Simulation summary

According to r²SCAN+rVV10, AlGe5Bi2 (Cm, #8) has a theoretical band gap of 0.00 eV. At the HSE06 level, NdMnAsTe (Pmmn, #59) (remark: 4f levels left out) shows a theoretical band gap of 0.56 eV.